the Wannier-Mott model (on r2SCAN's masses and permittivity) run on Ba3Ga3N5 (space group C2/c, no. 15) finished: binding energy of the exciton by the Wannier-Mott model = 0.101 eV, radius of the exciton by the Wannier-Mott model = 11.8 Å
the Wannier-Mott model (on r2SCAN's masses and permittivity) run on Sn(NH3)ICl (space group P1, no. 1) finished: binding energy of the exciton by the Wannier-Mott model = 0.316 eV, radius of the exciton by the Wannier-Mott model = 5.5 Å